Simulation summary

- W [Im-3m], randomly placed Ir atoms on W sites, 3.0 per 100 lattice sites, atoms at rest, averaged over directions: LDA + Kubo-Greenwood on PBEsol geometries ρ0 15.1 μΩ·cm, ρ_res/c (c = defect concentration) 5.0 μΩ cm per % of sites
- F⁻ attack on the Si-Si bond of SiF3-SiF3 in aqueous solution (silicon cluster model), plus 3 explicit H2O, etchant conc. 1 M, proceeding associatively: ωB97M-V/SMD//B3LYP-D4 (remark: this method missed its lab check) TS4 electronic energy for the H-transfer step referenced to the reactants at infinite separation -120.3 kJ mol⁻¹, electronic energy of the fourth intermediate relative to the separated reactants (with the bond broken and a new group on the center) -128.6 kJ/mol, electronic energy of the fifth transition state relative to the separated reactants (Si-O forms and 2 H transfers) -119.2 kJ/mol, ΔE_elec of the product complex vs. separated reactants -245.2 kJ mol⁻¹
- CCHCHCHCO* dissociation into CHCHCHC* and CO* on Rh(100): rev-vdW-DF2 C···C distance in the TS, breaking bond 1.77 angstrom, magnitude of the TS imaginary frequency with the slab atoms held fixed 406 cm⁻¹, Bader charge on the adsorbate in the transition state (net) -0.66 e, ZPE correction to the forward barrier -0.05 eV
- c-In2O3, hafnium-magnesium pair (Hf_In–Mg_In), charge 0, on the In site with 6 O at 2.13 to 2.23 Å and the In site with 6 O at 2.18 Å, atom: Mg with 6 O at 2.11 to 2.25 Å, part of the defect: PBEsol ΔSCF on r2SCAN geometries (remark: such values missed their lab check, which had only other elements; the frozen core may make Mg's shifts 10 to 20% too large) ΔEB(Mg 2p) relative to Mg_In (q = -1) 0.51 eV
- α-cristobalite SiO2(101) surface with 4.9 single silanol groups per nm², band of the antisymmetric C-H stretch of CH2 bonded to C and N (one mode per cell) at the reacting site after the step O-H* + SiMe3(NEt2) → O-SiMe2(NEt2)* + CH4, simulation cell of 1.6 nm²: PBEsol (remark: not checked against measurements; the product may have lower forms) infrared intensity per cell for polarization perpendicular to the surface 0.0 km/mol
- gas-phase ion-pair formation e⁻ + LaH(NMe2)2 → La(NMe2)2⁺ + H⁻ + e⁻: ωB97M-V//ωB97X-D3(BJ) (remark: not checked against measurements) 0 K thermochemical limit for the reaction 6.79 eV
- 4H-SiC [P6_3mc], substitutional sulfur impurity at the silicon site (S_Si), 4H polytype, charge 0, Cs symmetry, further mode above the host's phonon bands: the 2nd highest of 2, largest on a C with 3 Si as neighbours: r2SCAN mode frequency (harmonic) 1009 cm⁻¹
- rutile SnO2 [P42/mnm], Al on Sn's site next to Zn on Sn's site, in its lowest form at each charge: HSE06 (remark: not checked against measurements) relaxation volume for q = -2, EF at the VBM -4.5 Å3, trace of the relaxation volume tensor for q = -2, EF at the CBM -22.1 Å3